At the r2SCAN meta-GGA level, Sr2NiAg (P6_3/mmc) (same cell size and shape as Sr2NiCu) shows a density of states within about 0.2 eV of the Fermi level of 0.758 states/eV per atom, a shear modulus (Hill average) of 9.60 GPa, a Young's modulus (Hill average) of 26.62 GPa, an elastic constant C11 of 75.84 GPa, an elastic constant C12 of 51.68 GPa and an elastic constant C13 of 18.68 GPa.